Computed values

formula & space group & system & method & result \\
\hline
sinoite (Si2N2O) & - & complex formed by a H interstitial and a H interstitial, charge state 0, Cs symmetry & HSE06 at r²SCAN's lattice & length of the defect's H-H bond 0.737 Å \\
diamond cubic Si & - & complex formed by a H interstitial and a H interstitial, charge 0, nearly D2d symmetry & RPBE at r²SCAN's lattice & H-H bond distance at the defect in a 64-site cell with one k-point 0.776 Å \\
2H-WS2 & P63/mmc & interstitial H next to interstitial H, 2H polytype, at the measured lattice, charge 0, C2h symmetry & RPBE & length of the defect's H-H bond 0.754 Å \\
wurtzite AlN & P63mc & complex formed by a H interstitial and a H interstitial, q = 0, C3v & HSE06 at r²SCAN's lattice & length of the defect's H-H bond 0.740 Å \\